DFT results

- tetragonal CrSe (chromium(II) selenide) (space group No. 139): hybrid DFT (HSE06) theoretical band gap 0.94 eV
- PtCd (space group P213): hybrid DFT (HSE06) theoretical band gap 0.00 eV
- monoclinic ordered ScSn0.5Si0.5Se3 (space group No. 15): r2SCAN+rVV10 theoretical band gap 1.21 eV
- monoclinic CuIn3Si2 (space group No. 12): DFT (r2SCAN) theoretical band gap 0.00 eV
- rhombohedral FeSeF7 (space group No. 161): r2SCAN+U+rVV10 theoretical band gap 3.65 eV
- cubic Ba2BiSbO6: hybrid DFT (HSE06) theoretical band gap 2.72 eV
- rhombohedral K2Cu3Ni2F15 (space group No. 166): r2SCAN+U theoretical band gap 0.62 eV
- La4Nb6O19 (space group I23): DFT (r2SCAN) theoretical band gap 0.00 eV
- Ti4Fe3Cu (space group Im-3m): hybrid DFT (HSE06) theoretical band gap 0.00 eV
- rhombohedral Ba2TaV3O3F18 (space group No. 155), NM calculation: hybrid DFT (HSE06) theoretical band gap 5.85 eV
- CoRuAs4 (space group P2/m): DFT (r2SCAN) theoretical band gap 0.08 eV
- Al2Se3 (space group Cmc21), no spin: r2SCAN+rVV10 theoretical band gap 2.35 eV; vs experiment: Al2Se3 (wurtzite, P63mc): band gap = 3.1 eV (298 K)
- cubic ordered Sr0.5Ca0.5S (space group No. 227): hybrid DFT (HSE06) theoretical band gap 3.39 eV
- monoclinic TiNb2As5 (space group No. 12), NM calculation: r2SCAN+rVV10 theoretical band gap 0.00 eV
- monoclinic CuMg4V2O10 (space group No. 12): hybrid DFT (HSE06) theoretical band gap 0.48 eV
- monoclinic Bi2Mo3O12 (dibismuth trimolybdenum dodecaoxide) (space group No. 14): r2SCAN+rVV10 theoretical band gap 2.75 eV; vs experiment: band gap = 2.88 eV
- monoclinic MgZrAs2Se6 (space group No. 14): r2SCAN+rVV10 theoretical band gap 0.97 eV
- Fr2KInCl6 (space group Fm-3m): HSEsol theoretical band gap 5.09 eV
- rhombohedral SrZnGa2S5 (space group No. 167): DFT (r2SCAN) theoretical band gap 1.30 eV
- NaAl(CO3)(OH)2 (space group Imma): hybrid DFT (HSE06) theoretical band gap 7.06 eV
- monoclinic Y2SnSe4 (space group No. 12): r2SCAN+rVV10 theoretical band gap 1.56 eV
- IrSbP (space group P21212): DFT (r2SCAN) theoretical band gap 0.40 eV
- Li4NiCu22 (space group F-43m): DFT (r2SCAN) theoretical band gap 0.00 eV
- tetragonal Cs2CI (space group No. 122): hybrid DFT (HSE06) theoretical band gap 3.66 eV
- cubic Rb2PbLa6SnTe6 (space group No. 225): hybrid DFT (HSE06) theoretical band gap 0.00 eV
- orthorhombic NbSbO4 (space group No. 33): hybrid DFT (HSE06) theoretical band gap 3.69 eV; vs experiment: band gap = 3.12 eV (powder)
- orthorhombic K3OsNb2O6(BO3)2 (space group No. 38): hybrid DFT (HSE06) theoretical band gap 2.50 eV
- Nb8Tc2O25 (space group I-4): DFT (r2SCAN) theoretical band gap 0.00 eV
- CsW2O2N3 (space group P321): HSEsol theoretical band gap 3.27 eV
- monoclinic CaAl2TaS6 (space group No. 10): DFT (r2SCAN) theoretical band gap 0.22 eV
- monoclinic NaGeRuO5 (space group No. 15): hybrid DFT (HSE06) theoretical band gap 2.25 eV
- Nb3Al2C (space group P4132): DFT (r2SCAN) theoretical band gap 0.00 eV